DFT results

formula & space group & case & functional & average distance from each atom to its closest neighbor [Å] & vertical distance between the film's topmost and bottommost nuclei [Å] & shortest interatomic contact [Å] \\
\hline
Co$_{4}$PtNi & Pmm2 & (110) face, 6.2 Å thick film & DFT (PBEsol) & 2.430 & 4.287 & 2.385 \\
Nb$_{3}$WMo$_{2}$ & Cm & (010) face, 4.8 Å thick film & DFT (r2SCAN) & 2.577 & 3.066 & 2.515 \\